| Crystal | Space group | Theory | Formation energy [eV per atom] |
|---|---|---|---|
| Hf5C2 | No. 88 | r2SCAN | -0.58 |
| Rb3Bi2CuS5 | No. 13 | r²SCANh | -0.87 |
| Mg2Cr5C3 | No. 11 | r2SCAN | 0.06 |
| GdY3RuI5 | P1 | r2SCAN | -1.25 |